DFT results

formula  symmetry  system  functional  lowest optical phonon frequency at Γ (imaginary shown as negative) [cm^-1]  average high-frequency dielectric constant  n∞ (orientational average)  double refraction (ne − no)  observed
rock-salt KBr  Fm-3m  -3% uniaxial strain along [111]  GGA-PBEsol  111.5  2.627  1.621  -0.004  unstrained KBr (Fm-3m): refractive index = 1.53; unstrained KBr (NaCl structure, Fm-3m): electronic permittivity = 2.36 (290 K)